Calculations on vacancy-trapped boron in Rh [Fm-3m, cubic] (B adjacent to 5 Rh) with RPBE on rescaled r2SCAN geometries (remark: not checked against measurements) yield an interstitial B–vacancy binding energy without zero-point correction (positive = attractive) of 0.42 eV and a B–vacancy binding energy (relative to interstitial B, positive for attraction, with r2SCAN ZPE correction) of 0.45 eV.
With PBE0-D3(BJ)//ωB97X-D3(BJ), we obtain for the abstraction reaction ZrCl4 + CH3 → ZrCl3 + CH3Cl in the gas phase (remark: the same calculation in ωB97M-V missed its lab check on transition metals' reaction enthalpies) a reaction enthalpy ΔHr (298 K) of 122.5 kJ/mol.